| Compound | Case | Method | Remark | Result |
|---|---|---|---|---|
| bare (0001) surface of α-Al2O3 | C atom (in C9H24HfN3; bonded to 3 H and C; 2.9 Å above the adsorbate-free surface's top heavy atom) of the adsorbed product of the step Hf(NEtMe)4 → Hf(NEtMe)3* + NEtMe*, coverage 0.73 per nm² | HSE06 ΔSCF on r2SCAN+rVV10 geometries | its lab check passed, but had no case like this; the product may have lower forms | C 1s binding energy (referenced to the vacuum level of the adsorbate-free surface, calibrated to one measured line) 288.94 eV |
| interstitial F solute at the symmetric tilt grain boundary of C11b WSi2 with boundary plane (114) and tilt axis [1-10] | most stable interstitial site, one solute atom per 0.82 nm² | r²SCAN | not checked against measurements | segregation energy from the WSi2 lattice interior, interstitial reference site (negative = stable segregation) -3.63 eV |
| amorphous HfO2 surface bearing 6.7 OH groups per nm² | tetrakis(dimethylamido)hafnium adsorbed, 1.19 nm² cell, gas at 10 Pa | transition-state theory on ωB97M-V//r2SCAN+rVV10 | not checked against measurements; includes a rearrangement of the surface; one patch of a glass that a learned potential made | log₁₀ of the equilibrium fractional surface coverage of the undissociated molecule at 250 °C, reactions excluded -0.1 |
| amorphous phase of InGaZnO4 (270 K/ps quench) | Ga atom (bonded to 4 O; 3.93 Å from the defect) at an O vacancy holding two H (charge 0; as two H on metals; the missing O was bonded to 1 In, 1 Ga and 2 Zn; nearest metals Ga at 1.8 Å, Zn at 2.0 Å, In at 2.2 Å, Zn at 2.3 Å and In at 3.6 Å) | LAK on r2SCAN geometries | such values missed their lab check; a learned potential made the glass | ⁷¹Ga NMR quadrupolar coupling parameter C_Q -16.7 MHz |